Compound  System  Theory  Remark  Result
Ga dangling bond with three N back-bonds where Ge replaces the Ga, near the SiO2/Al0.25Ga0.75N interface on the polar faces  interface 1: metal-face Al0.25Ga0.75N(0001)/SiO2, 0.5 Å into Al0.25Ga0.75N  HSE06  one site in one model; one charge is only metastable; includes a wider rearrangement of the stack; the carrier is trapped on other atoms nearby; this method missed its lab check  ε(0/-1) − E_VBM, Al0.25Ga0.75N 3.94 eV
an N dangling bond (backed by three Ga) with added Cl near the interface of Si3N4 on the polar faces of Al0.25Ga0.75N  1.0 Å into the Al0.25Ga0.75N from interface 2, the N face, (000-1), of Al0.25Ga0.75N against Si3N4  HSE06  one site in one model; a metastable level; a lower structure may be missing; the passivant doesn't stay bonded at the defect; the defect moves or rebonds away from this site; this method missed its lab check  ε(-1/-2) − E_VBM, Al0.25Ga0.75N 1.73 eV
interstitial H near the interface of Al2O3 on Al0.25Ga0.75N(0001)  0.9 Å into the Al0.25Ga0.75N from interface 2, the N face, (000-1), of Al0.25Ga0.75N against Al2O3, bonded to 1 N at charge +1, bonded to 2 Al at charge -1  r²SCAN  one site in one model; one charge is only metastable; the H stays a proton, with its electrons on the stack's own atoms; the same calculation in HSE06 missed its lab check  ε(+1/0) − E_VBM, Al0.25Ga0.75N 4.02 eV